{"compound": "W2CoB2", "space_group": "Immm", "method": "r2SCAN + SOC + Boltzmann transport", "remark": "the same calculation in r2SCAN missed its lab check", "ρph along the a axis at 673 K [μΩ·cm]": 53.5, "phonon-limited electrical resistivity along b at 673 K [μΩ·cm]": 39.2, "c-axis phonon-limited resistivity at 673 K [μΩ·cm]": 72.2, "orientationally averaged phonon-limited resistivity at 673 K [μΩ·cm]": 51.7}
{"compound": "WC-type TaN", "method": "PBEsol + Boltzmann transport", "remark": "the same calculation in r2SCAN missed its lab check", "ρph along the a axis at 673 K [μΩ·cm]": 61.4, "c-axis phonon-limited resistivity at 673 K [μΩ·cm]": 99.8, "orientationally averaged phonon-limited resistivity at 673 K [μΩ·cm]": 70.4}